First-principles data

Ta<sub>2</sub>AlC (R3m, rhombohedral) by r2SCAN => frequency of the lowest Γ-point optical mode (negative values denote imaginary frequencies) 133.4 1/cm
Ni<sub>2</sub>CoGa (F-43m, cubic) by PBEsol+DMFT => largest local d moment surviving at long times in the paramagnet 0.762 Bohr magnetons, max. d-shell μ<sub>inst</sub> 1.534 Bohr magnetons, quasiparticle mass renormalisation 2.335
AgBS<sub>2</sub> (C2/m, monoclinic), in the AgBSe<sub>2</sub> lattice by PBEsol => frequency of the lowest Γ-point optical mode (negative values denote imaginary frequencies) 48.99 1/cm
La<sub>2</sub>CoNiO<sub>6</sub> (R-3, rhombohedral) by HSEsol => theoretical electronic band gap 1.71 eV
Na<sub>4</sub>Hg<sub>4</sub>Te<sub>3</sub>Se (Cm, monoclinic) by r2SCAN => formation energy from the elements -0.61 eV per atom
BeCN<sub>2</sub> (I-4m2, tetragonal), uniaxial strain ∥ [001]: -2% by r2SCAN => average volume per atom 9.4 A^3/atom
MgAg2SiSe4 (I-4) by PBEsol (remark: doubtful) => direction-averaged optical dielectric constant 7.529, isotropically averaged refractive index n(λ → ∞) 2.744
cubic calcium metasilicate perovskite by PBEsol => theoretical electronic band gap 3.93 eV
Cu2Hg2In2TeS5 (P1) by HISS+SOC => theoretical electronic band gap 0.84 eV
SnHgS<sub>2</sub> (P-3m1, trigonal) by PBEsol => C44 5.33 GPa, Hill-averaged Poisson ratio 0.255
VCo<sub>2</sub>Zn (Fm-3m, cubic) by r2SCAN => N(E) within ~0.2 eV of E<sub>F</sub> 0.528 states/eV per atom, mean Fermi velocity ⟨v<sub>F</sub>⟩ 2.724 10⁵ m/s, spin polarisation near the Fermi level 60.45 %, highest spin magnetic moment among all atomic sites 0.897 Bohr magnetons
AlB<sub>2</sub>P<sub>2</sub>As (I-4m2, tetragonal), biaxially strained by -1% in the (001) plane by r2SCAN => average volume per atom 14.9 A^3/atom